Simulation summary

GaAl₄PAs₄ (R3m, no. 160), lattice parameters set to InAl₄PAs₄ values
functional: LDA
effective mass of electrons: 0.09 m_e

NaBrF (I4/mmm, no. 139)
functional: SCAN
effective mass of electrons: 0.80 m_e

CsMg₂Cd₂As₃ (Pmmm, no. 47)
functional: PBEsol
effective mass of electrons: 0.09 m_e

COS (R3m, no. 160), +2% equibiaxial strain in (10-10), other strain components zero
functional: TASK
remark: doubtful
effective mass of electrons: 3.69 m_e

C₁₄H₁₂Ag₂F₆N₄S₄ (P-1, no. 2)
functional: HSE06+D3(BJ)
remark: doubtful: the cell isn't fully relaxed
effective mass of electrons: 2.34 m_e

Mg₃OSe₂ (Immm, no. 71)
functional: LDA
effective mass of electrons: 0.17 m_e

Ga3Al2As5 (I-4m2), -1.5% uniaxial strain along [100]
functional: TPSS
effective mass of electrons: 0.07 m_e

Rb4BeAsP (P1)
functional: r2SCAN+D3(BJ)-ATM
effective mass of electrons: 0.30 m_e

Rb3NbO4 (I-42m), +4.5% biaxial strain in the (100) plane, other dimensions held
functional: r²SCAN
effective mass of electrons: 0.61 m_e

C10O10Tc2 (C2/c)
functional: rVV10
remark: doubtful
effective mass of electrons: 2.59 m_e

Rb2ScSbSe4 (P2/m)
functional: r²SCAN
effective mass of electrons: 0.36 m_e

Li₃GaN₂ (Ia-3, no. 206), (110) biaxial strain, ε = -2%
functional: PBEsol
effective mass of electrons: 0.37 m_e